According to r²SCAN, hexagonal Co<sub>3</sub>Sc<sub>2</sub>Ge [P6<sub>3</sub>/mmc] has a crystal density of 6.52 g/cm³, an atomization energy per atom of 4.80 eV atom⁻¹ and a total DOS at the Fermi energy of 0.507 per eV per atom.